DFT results

MACE-MPA-0 (machine-learned potential) run on CdAl7 in P2/m finished: ΔH_f = 0.1 eV atom⁻¹
r2SCAN+D3(BJ) run on In5AlN2Sb4 in Pm (remark: doubtful: it includes the strain energy of another functional's geometry) finished: ΔH_f = 0.0 eV atom⁻¹